## Ag, vanadium–vacancy pair moving on the Ag sublattice, path: the lowest for long-range travel
PBEsol results
remark: a rival form or path lies close; this method missed its lab check
lowest principal value of the saddle's elastic dipole less the ground state's orientation average (positive if it expands the crystal): -1.0 eV
middle principal value of the saddle's elastic dipole less the ground state's orientation average (positive if it expands the crystal): 0.6 eV
highest principal value of the saddle's elastic dipole less the ground state's orientation average (positive if it expands the crystal): 6.1 eV

## the reaction MoH2Cp2* → MoHCp2* + H* on Si-terminated tetragonal MoSi2(112) precovered with 4.8 I per nm², 1.65 nm² cell
optB88-vdW//rev-vdW-DF2 results
remark: the same calculation in rev-vdW-DF2 missed its lab check on clean surfaces' barriers; the surface itself rearranges; the layer rearranges into a higher form than its reference, and a lower one may exist; the clean surface was searched harder than the layer
energy of the transition state less that on the clean surface, both relative to the gas: 0.71 eV

## zero-bias (short-circuit) capacitor with Ru(0001) contacts on both sides of a P21/c HfO$_2$(001) layer, 8 cation planes thick, clamped to the polar phase's lattice, twofold axis a along the polar phase's long axis, hcp Ru strained to fit the film, abrupt single-domain model
TASK on r²SCAN+rVV10 geometries results
remark: not checked against measurements; the electrode is strained by up to 6.4%
out-of-plane electric field in the film (magnitude): 0.1 MV/cm

## Co in place of Ni at the Σ = 7 (321) symmetric tilt grain boundary (tilt axis [$\bar{1}$11]) in CsCl-type NiAl, on the most open Ni site of the GB, 1 solute/0.92 nm²
r²SCAN results
remark: not checked against measurements
segregation energy from a substitutional site in bulk NiAl (negative if bound): 0.07 eV

## V_Ga near the SiO$_2$/(1$\bar{1}$00)-oriented GaN interface, in GaN, 6.3 Å from interface 1, bonded to 4 N atoms
r²SCAN results
remark: one site in one model; the defect moves or rebonds away from this site; the same calculation in HSE06 missed its lab check
effective correlation energy U (charge +3): 0.91 eV

## amorphous indium gallium zinc oxide with an atomic ratio of In:Ga:Zn = 3:2:1, O atom (neighbours In at 2.13 Å (which has 5 O), In at 2.29 Å (5 O), In at 2.32 Å (6 O), In at 2.33 Å (5 O); 2.4 Å from the defect) at an O vacancy (charge 0; the missing O was bonded to 3 In; nearest metals In at 1.9 Å, In at 1.9 Å, In at 2.5 Å, In at 3.0 Å and Ga at 3.4 Å), broadening of 1 eV, energy axis shifted so the ZnO peak matches experiment
r²SCAN with half a core hole results
remark: not checked against measurements; a learned potential made the glass
peak cross-section of the O K-edge absorption (1st of 4 peaks): 1.37 Mb
peak cross-section of the O K-edge absorption (2nd of 4 peaks): 0.76 Mb
peak cross-section of the O K-edge absorption (3rd of 4 peaks): 0.70 Mb
peak cross-section of the O K-edge absorption (4th of 4 peaks): 0.75 Mb

## NbSi$_2$ (#180), Mg on the Nb site
r²SCAN results
remark: not checked against measurements
solution energy (against bulk Mg and bulk Nb): 3.01 eV

## Ru (#225), constant hydrostatic P = −2 GPa, tension ∥ [100], other σ$_{ij}$ relaxed, σ and ε referenced to the state under P alone
PBEsol results
remark: past the first instability in r2SCAN
true tensile stress (at 22.5% tensile strain): 50.3 GPa
true tensile stress (at 25% tensile strain): 50.1 GPa
true tensile stress (at 27.5% tensile strain): 49.8 GPa
true tensile stress (at 30% tensile strain): 49.2 GPa

## the gas-phase dissociative ionization e⁻ + CrO2(NEtMe)2 → CrO(NEtMe)2 + O⁺ + 2 e⁻
ωB97M-V//ωB97X-D3(BJ) results
remark: not checked against measurements; the double hybrid and the other functionals disagree
thermochemical threshold energy at 0 K: 18.32 eV

## β-Ga$_2$O$_3$, O interstitial adjacent to interstitial H, total magnetic moment 1 μB for q = 0 and 0 μB for q = -1, metastable configuration at q = 0
HISS results
remark: one charge is never the lowest (negative U); such values missed their lab check
vertical emission energy if radiative (electron capture at charge 0): 0.50 eV
vertical photoionization energy (electron release from charge -1): 4.90 eV

## rhenium grain-boundary diffusion along the CSL Σ5 (310)[001] symmetric tilt boundary in face-centred cubic iridium
RPBE results
remark: the same calculation in r2SCAN missed its lab check; may depend on the cell's width; not relaxed in its magnetic state
activation energy in the easiest direction minus the bulk's: -2.33 eV
activation energy in the easiest direction minus the bulk's, plus the segregation energy: -2.56 eV

## amorphous ternary oxide containing indium and gallium in a mole ratio of 2 to 1, O atom (bonded to 4 In; 3.96 Å from the defect) at interstitial H (charge +1; as a hydroxyl; nearest metals In at 2.5 Å, In at 2.6 Å, In at 2.7 Å, In at 2.7 Å and Ga at 3.2 Å)
HSE06 on r²SCAN geometries results
remark: such values missed their lab check; a learned potential made the glass
quadrupole coupling C_Q of ¹⁷O: -2.81 MHz

## HfZrO$_4$ (#7), Y on the Hf site adjacent to Mg on the Hf site, polar orthorhombic phase, Hf and Zr in alternate (001) planes, charge 0, spin 1/2, about C1 symmetry, nucleus: Zr with 7 O at 2.06 to 2.27 Å, 2.1 Å from the atom with the most spin
PBEsol on HSE06 geometries results
remark: a lower, rearranged state exists; the isotropic part lacks core polarization
axial ⁹¹Zr hyperfine coupling b (A∥ = a + 2b): -0.56 MHz

## decomposition of surface-bound Si$_2$Cl$_6$ to surface-bound SiCl$_2$SiCl$_3$ and Cl on Si-terminated CoSi$_2$(111) bearing an Cl precoverage of 8.1 per nm², slab cell with a surface area of 1.12 nm²
optB88-vdW//rev-vdW-DF2 results
remark: the same calculation in rev-vdW-DF2 missed its lab check on clean surfaces' barriers; the surface itself rearranges; the saddle has no imaginary mode on a rigid slab; the layer rearranges into a higher form than its reference, and a lower one may exist; the saddle is mainly another motion than the bond's breaking
activation barrier from the adsorbed reactant: 3.71 eV

## tetragonal PbTiO3 (P4mm), Rh on Ti's site
r²SCAN with HSE06 band edges results
remark: a charge may not be stable; a lower state may be missing
lowest stable charge: -3 e

## oxygen vacancy near the interface between Al$_2$O$_3$ and Ga-terminated GaAs(001), 4.7 Å into the amorphous Al2O3 from interface 2, the lower cation-terminated (001) face of GaAs against Al2O3, at a site bonded to 4 Al
HISS results
remark: one site in one model; includes a wider rearrangement of the stack; not converged with the cell's size; a lower structure may be missing; the same calculation in HSE06 missed its lab check
effective correlation energy U (charge +1): -0.68 eV